Within r²SCAN on HSE06 geometries, the N-W pair (NO–WHf) in HfZrO4 in Pc (polar orthorhombic phase, Hf and Zr in alternate (001) planes, charge -1, spin 1, on the O site with 2 Hf and 2 Zr at a mean 2.19 Å, about C1 symmetry, nucleus: Zr with 6 O at 2.07 to 2.27 Å and 1 N at 2.09 Å, 3.4 Å from the atom with the most spin) (remark: hardly checked against measurements for such a metal; the isotropic part lacks core polarization; in a test radical the isotropic part was over 25% off the all-electron value) is found to have a Zr-91 spin-dipolar hyperfine constant A_dip (A∥ = A_iso + 2A_dip) of 0.43 MHz.

The N-F pair (N_O–F_i) in monoclinic ZrO2 (charge -1, spin 1/2, on the O site with 3 Zr at a mean 2.09 Å, about C1 symmetry, nucleus: Zr with 6 O at 2.05 to 2.32 Å and 1 N at 2.18 Å, 2.18 Å from the atom with the most spin) was studied in r²SCAN on HSE06 geometries (remark: this charge is never the stable one; the isotropic part lacks core polarization; in a test radical the isotropic part was over 25% off the all-electron value), where its Zr-91 spin-dipolar hyperfine constant A_dip (A∥ = A_iso + 2A_dip) equals 0.49 MHz.